Computed values

Calculations on ordered In0.25Al0.75Sb (Pmm2) with HSE06@PBE yield a computed smallest direct gap of 1.392 eV.